We ran HSE06@PBE on Lu4O3S3 [Cm, no. 8] and found that its calculated smallest direct gap is 2.930 eV.
We ran GFN1-xTB (tight binding) on a sheet of WMoSe4 (-1.2% biaxial strain in its plane) and found that its calculated smallest direct gap is 1.796 eV.
When SrTi2SnO6 [P4/mmm, no. 123] (at 3 GPa) is calculated with DFT-r2SCAN, the calculated smallest direct gap is 1.875 eV.
When SbSc3O6 [R3, no. 146] is calculated with DFT-PBEsol, the calculated smallest direct gap is 2.721 eV.
When TaNbO5 [P2/m, no. 10] is calculated with DFT-PBEsol, the calculated smallest direct gap is 2.673 eV.
We ran DFT-PBE on Sr2YInTe5 [Cmc2_1, no. 36] and found that its calculated smallest direct gap is 0.866 eV.
We ran DFT-r2SCAN on Ga2AlP2As [P3m1, no. 156] (-3.6% biaxial strain in the (0001) plane, other dimensions held) and found that its calculated smallest direct gap is 2.103 eV.
When MgZnTi2O6 [C2/c, no. 15] is calculated with DFT-HSE06, the calculated smallest direct gap is 5.335 eV.